Simulation summary

yttrium palladium fluoride (YPdF6) (P-1, #2); r²SCAN+rVV10; shear modulus 16 GPa; Young's modulus (Y) 41 GPa